With r²SCAN, we obtain for Cd3GeTe4 (P-43m) a volumetric mass density of 5.29 g/cm3, an energy above the convex hull of competing phases of 104 meV per atom and a cohesive energy (E_coh) of 2.36 eV atom⁻¹.